| crystal | space group | system | functional | defect formation energy [eV] |
|---|---|---|---|---|
| ordered Mg$_{0.8}$Zn$_{0.2}$S | No. 82 | neutral sulfur vacancy, S-rich | DFT-r2SCAN | 4.52 |
| SnCdAg$_{2}$Te$_{2}$Se$_{2}$ | No. 5 | neutral tellurium vacancy, Te-rich | r2SCAN+rVV10 | 1.52 |